First-principles data

When ilmenite silver antimonate is calculated with r2SCAN, the high-frequency relative permittivity is 4.42, the min. optical phonon freq. is 73 cm^-1, the frequency of the highest optical mode at the Γ point (LO–TO splitting included) is 653 cm^-1 and the in-phase vibration frequency of Ag and its periodic replicas is 85 cm^-1.